* NH$_3$(ads) on Ir(111) with an initial acetylacetonate coverage of 1.9 per nm², 1.61 nm² cell, acac: acetylacetonate: RPBE//rev-vdW-DF2 (remark: the same calculation in rev-vdW-DF2 missed its lab check on clean surfaces; the clean surface's cell may differ in width) coverage-induced change in adsorption energy from the clean surface (positive if weaker) 0.15 eV